Calculated properties

Formula	Symmetry	System	observed	Method	Remark	Result
EuCo2Si2	I4/mmm	(101) surface, 3.6 Å film	-	PBE	-	net moment 1.34 μB/atom
HfZrS4	P2/m, monoclinic	-	-	LDA	-	calculated band gap 0.57 eV
orthorhombic NiGe (010)	-	6.9 Å thick	-	LDA	-	work function 4.90 eV
Cd3HgZnSe5	Cm	-	-	r2SCAN	-	hole mass (harmonic mean over directions) 0.194 m_e
RuCoAl	Cmcm, orthorhombic	-	-	PET-OMat-S (machine-learned potential)	-	energy of formation -0.20 eV/atom
PtGe2	-	(100) film, about 12 Å thick, with Pb for the outermost Ge	-	rev-vdW-DF2	-	work function 4.22 eV
LaRu2P2	I4/mmm	-	-	r2SCAN	-	density of states within about 0.2 eV of the Fermi level 0.453 states/eV per atom
B2 AgF	-	-	-	PBEsol	doubtful	density of states within about 0.4 eV of the Fermi level 0.142 states/eV per atom
HfTiO4	I41md	(110) surface, 4.7 Å film	-	PBEsol	-	ionization energy 7.83 eV
Nb2GeSe (100)	Imm2, orthorhombic	3.4 Å thick	-	PW91	-	work function 4.87 eV
B2 TiZn	Pm-3m, cubic	neutral antisite Zn on the Ti sublattice, 32 atoms per supercell	-	PBEsol	doubtful: the moment doesn't fit the electron count, so bands are partly filled on this k-mesh	net spin moment of the cell 0.973 μB; largest spin moment on one atom 0.094 μB
MgInAlO4	R3m, rhombohedral	neutral antisite Mg on the Al sublattice, 28 atoms per supercell	-	PBEsol	-	mean outward shift of the defect site's first shell of neighbours 0.116 Å; largest shift of a host atom 0.141 Å
Sn3SiO8	Cmmm, orthorhombic	neutral O vacancy (next to 3 Sn), 24-atom cell, chemical potentials of the pure elements	-	PBE	doubtful	defect formation energy 3.74 eV
GaAl3PAs3	R3m, rhombohedral	-	-	PBE	-	lattice constant a 4.016 Å; lattice constant c 39.34 Å
NaCl-type SrO (110)	-	3.6 Å thick	-	LDA	doubtful: it includes the strain energy of another functional's geometry	surface energy 1.06 J/m2
bulk Janus 3R-MoSSe	-	nanosheet, 1 ML	-	PET-OMat-S+D3(BJ) (machine-learned potential)	-	cleavage energy 0.54 J/m2
CaCuP	P63/mmc, hexagonal	neutral Ca vacancy, 24 atoms per supercell	-	PBEsol	-	density of states within about 0.4 eV of the Fermi level 0.221 states/eV per atom
WSeTe	P-3m1	sheet, 4 layers	-	PBE+rVV10L	-	electron affinity 3.52 eV
stishovite (SiO2)	P42/mnm, tetragonal	(100) slab, 10.5 Å thick	SiO2 (amorphous): ionisation energy 9.4 eV	AM05	-	ionization energy 8.50 eV
ScAlSb2	R3m, rhombohedral	-	-	LDA	doubtful: it includes the strain energy of another functional's geometry	energy of formation -0.21 eV/atom
fluorite-type PtAl2 (110)	-	6.3 Å thick	-	PBEsol	-	surface energy 1.55 J/m2
LiAg2Ga (110)	Fm-3m, cubic	4.5 Å thick	-	PBEsol	doubtful	density of states within about 0.2 eV of the Fermi level 0.368 states/eV per atom
VTaC2	P4/mmm, tetragonal	-	-	r2SCAN	-	density of states within about 0.2 eV of the Fermi level 0.486 states/eV per atom; mean Fermi velocity 5.396 10⁵ m/s; shear modulus (Hill average) 230.4 GPa; Young's modulus (Hill average) 558.3 GPa; elastic constant C11 631.6 GPa; elastic constant C12 214.2 GPa
WVS2Se2	P3m1, trigonal	neutral Se vacancy (next to 3 W), 24 atoms per supercell	-	PBE+D3(BJ)	-	mean outward shift of the defect site's first shell of neighbours -0.059 Å; largest shift of a host atom 0.076 Å
GeSiO4	C2221	-	-	r2SCAN	-	lattice constant a 7.034 Å; lattice constant b 7.047 Å; lattice constant c 6.940 Å; density 3.180 g/cm³; mean distance to the nearest neighbour 1.641 Å; mean distance from Ge to its 4 nearest neighbours 1.738 Å
AgTlSe2 (11-20)	R3m, rhombohedral	4.3 Å thick	-	PBEsol	-	surface energy 0.21 J/m2
delta-Al3Ni2	-	neutral Al vacancy (6-fold site), 30-atom simulation cell, Al-rich chemical potentials	-	PET-OMat-S (machine-learned potential)	-	defect formation energy 2.81 eV
ZrTiO4	Pmc21, orthorhombic	-	-	PBEsol	-	lattice constant a 3.854 Å; lattice constant b 9.348 Å; lattice constant c 6.127 Å
α-Ga2O3 (0001)	-	6.7 Å thick	-	HSE06@PBE	-	ionization energy 8.53 eV
GaAl3O6	Cm, monoclinic	neutral O vacancy (site 2 of 6), 30-atom cell, chemical potentials of the pure elements	-	PBEsol+D3	doubtful: it includes the strain energy of another functional's geometry	defect formation energy 5.70 eV
Mg2ZnO3	P-3m1, trigonal	neutral Zn vacancy, +3% biaxial strain in the (0001) plane (cubic {111}), 24-atom supercell, referenced to the pure elements	-	PBEsol	-	defect formation energy 5.37 eV
Hf2TiSe6	C2/m, monoclinic	-	-	optB88-vdW	-	volume 24.5 Å³/atom